Simulation summary

Mo2WNbS8 (P3m1), Sb incorporated on the Mo sublattice (Sb_Mo) (site 2 of 2), 1 in 6 by PET-MAD-S 1.6 (machine-learned potential) (remark: doubtful: it includes the strain energy of another functional's geometry) → substitution energy E_sub 4.90 eV
MgZnO2 (P-4m2), Ag substituting for Mg, 1 in 8 by r2SCAN → substitution energy E_sub 6.59 eV
L12 Co3Nb (Pm-3m), Zr incorporated on the Nb sublattice (Zr_Nb), 1 in 8 by PET-OMAD-S (machine-learned potential) → substitution energy E_sub 0.04 eV
Ge4Si (Cm), Al substituting for Ge (site 1 of 8), 1 in 24 by PBE (remark: doubtful) → substitution energy E_sub 0.33 eV
ordered Hg0.5Zn0.5S (R3m), Cu incorporated on the Zn sublattice (Cu_Zn), 1 in 7 by LDA (remark: doubtful: it includes the strain energy of another functional's geometry) → substitution energy E_sub 1.50 eV
ordered AlP0.5As0.5 (R3m), Ga incorporated on the Al sublattice (Ga_Al) (next to 4 As), 1 in 16 by r2SCAN (remark: doubtful: it includes the strain energy of another functional's geometry) → substitution energy E_sub 0.38 eV
AlGa5Sb6 (P1), In incorporated on the Ga sublattice (In_Ga) (site 5 of 5), 1 in 10 by optB88-vdW (remark: doubtful: it includes the strain energy of another functional's geometry) → substitution energy E_sub 0.23 eV
Ti3AlC (Pm-3m), La substituting for Ti, 1 in 24 by PET-OMat-S (machine-learned potential) → substitution energy E_sub 3.24 eV
YCu (Pm-3m), Ag substituting for Cu, 1 in 16 by PET-MAD-S 1.6 (machine-learned potential) → substitution energy E_sub -0.09 eV
HfVSi (P4/nmm), Ge substituting for Si, 1 in 8 by SCAN (remark: doubtful: it includes the strain energy of another functional's geometry) → substitution energy E_sub 0.13 eV
Al7Cu (C2/m), In incorporated on the Al sublattice (In_Al) (site 1 of 4), 1 in 21 by PBE+D4 (remark: doubtful: the cell isn't fully relaxed) → substitution energy E_sub 0.93 eV
In6As5Sb (Pm), Si incorporated on the As sublattice (Si_As) (site 4 of 5), 1 in 10 by r2SCAN → substitution energy E_sub 1.66 eV
cubic Laves phase Ir2Y, Co incorporated on the Ir sublattice (Co_Ir), 1 in 16 by PBE (remark: doubtful: it includes the strain energy of another functional's geometry) → substitution energy E_sub 0.74 eV
MoW2TaN4 (P-3m1), Bi incorporated on the Ta sublattice (Bi_Ta), 1 in 4 by PBEsol → substitution energy E_sub 6.68 eV
InSc2Y3N6 (P3m1), Mg incorporated on the Y sublattice (Mg_Y) (site 3 of 3), 1 in 9 by r2SCAN → substitution energy E_sub 3.26 eV
YAgCs2Cl6 (Fm-3m), Ba incorporated on the Y sublattice (Ba_Y), 1 in 4 by MACE-MPA-0 (machine-learned potential) → substitution energy E_sub 1.64 eV
ordered W0.5Mo0.5S1.5Te0.5 (P3m1), Bi incorporated on the W sublattice (Bi_W) (next to 3 S and 3 Te), 1 in 6 by vdW-DF-cx (remark: doubtful: it includes the strain energy of another functional's geometry) → substitution energy E_sub 4.48 eV
ferrous iodide (P-3m1), Cu incorporated on the Fe sublattice (Cu_Fe), 1 in 8 by PET-OMat-S (machine-learned potential) (remark: doubtful: it includes the strain energy of another functional's geometry) → substitution energy E_sub -0.20 eV
PbAl2GeI2, Sn incorporated on the Ge sublattice (Sn_Ge) in a sheet, 1 in 4 by PBE (remark: doubtful) → substitution energy E_sub 0.06 eV
hexagonal ReB2 (P63/mmc), Ga substituting for B, 1 in 16 by PET-OMAD-S (machine-learned potential) → substitution energy E_sub 3.41 eV
VMoW2S8 (Pmm2), Re incorporated on the W sublattice (Re_W) (site 1 of 2), 1 in 4 by PBE (remark: doubtful: it includes the strain energy of another functional's geometry) → substitution energy E_sub 1.17 eV
Ga3Mg (P63/mmc), Al incorporated on the Mg sublattice (Al_Mg), 1 in 6 by SCAN (remark: doubtful: it includes the strain energy of another functional's geometry) → substitution energy E_sub 0.79 eV
V3Al (Pm-3n), Cd substituting for Al, 1 in 8 by PBEsol → substitution energy E_sub 1.48 eV
Mo3NbC2N2 (P3m1), P incorporated on the N sublattice (P_N) (next to 3 Mo and 3 Nb), under +1.2% of biaxial strain in the (0001) plane, 1 in 8 by PBE → substitution energy E_sub 1.55 eV
Ag6MgCl8 (I4/mmm), Se incorporated on the Cl sublattice (Se_Cl) (6-fold site), 1 in 16 by PBEsol → substitution energy E_sub 1.15 eV
ordered CoGe0.25Si0.75 (R3), Cu incorporated on the Co sublattice (Cu_Co) (next to 6 Co, 1 Ge and 6 Si), 1 in 16 by MACE-MPA-0 (machine-learned potential) → substitution energy E_sub 1.45 eV
SiGe (R-3m), In substituting for Si, 1 in 14 by PBE+D3(BJ) (remark: doubtful: it includes the strain energy of another functional's geometry) → substitution energy E_sub 1.14 eV
MoSeTe (P-6m2), As incorporated on the Se sublattice (As_Se), 1 in 8 by PBE+D3(BJ) (remark: doubtful) → substitution energy E_sub 1.20 eV
ordered Hf0.25Zr0.75O2 (Amm2), Sc incorporated on the Zr sublattice (Sc_Zr) (site 1 of 2), 1 in 6 by AM05 (remark: doubtful: it includes the strain energy of another functional's geometry) → substitution energy E_sub 2.70 eV
perovskite barium tin oxide, Rb incorporated on the Ba sublattice (Rb_Ba), 1 in 7 by SevenNet-0 (machine-learned potential) → substitution energy E_sub 4.13 eV
ordered AlSeCl0.5Br0.5 (Pmm2), O incorporated on the Br sublattice (O_Br), under -1.2% of biaxial strain in the (001) plane (on the ordered crystal's own axes), 1 in 4 by PBE+D3 → substitution energy E_sub -0.89 eV
SnTiS2Te2 (P3m1), As incorporated on the S sublattice (As_S) (next to 3 Sn), 1 in 8 by PBE+D3(BJ) → substitution energy E_sub 0.94 eV